DFT results

Compound & Space group & System & Method & Remark & Result \\
\hline
Ta on Mo's site in free-standing monolayer MoS2 (2H) under 2% biaxial tension & - & - & r²SCAN+rVV10 + spin-orbit coupling & such values missed their lab check & (+/0) CTL above the VBM -0.27 eV; (+/0) CTL below the CBM 1.56 eV; defect level ε(+1/0) with respect to the vacuum level -6.28 eV; (0/-) CTL above the VBM 0.49 eV; (0/-) CTL below the CBM 0.80 eV; defect level ε(0/-1) with respect to the vacuum level -5.53 eV \\
CuAu-ordered Ga$_{0.5}$Al$_{0.5}$As & - & tungsten interstitial ($\mathrm{W_{i}}$), alloy with ordered site occupancies & DD-RSH-CAM & a lower state may be missing; spin-orbit coupling matters here, and is left out; less sure for a partly filled d or f shell; a charge may not be stable; this method missed its lab check & (3+/2+) CTL above the VBM 0.10 eV; (3+/2+) CTL below the CBM 1.93 eV \\
Ru on Pd's site in free-standing monolayer PdSe2 (pentagonal) & - & - & HSE06 & such values missed their lab check & (+/0) CTL above the VBM -0.19 eV; (+/0) CTL below the CBM 2.40 eV; defect level ε(+1/0) with respect to the vacuum level -6.17 eV; (0/-) CTL above the VBM 1.68 eV; (0/-) CTL below the CBM 0.53 eV; defect level ε(0/-1) with respect to the vacuum level -4.29 eV \\
MgAl2O4 spinel & Fd-3m & interstitial Na & DD-RSH-CAM + a hydrogenic model with r²SCAN's band mass & a lower state may be missing; the host's gap may be too wide; this method missed its lab check & (+/0) CTL above the VBM 9.15 eV; (+/0) CTL below the CBM 0.08 eV \\